VIrSb [F-43m], at 2.5 GPa
functional: r2SCAN+rVV10
net spin moment: 0.33 μB/atom

cubic intermetallic MnFe7 [#225]
functional: DFT-HSE06
atomic volume: 13.2 Å³/atom